Computed values

tetragonal ruthenium zinc gallium germanide Ru4Zn2GaGe (space group P4/mmm) by r2SCAN → resistivity ρ at 300 K 14.8 micro-ohm cm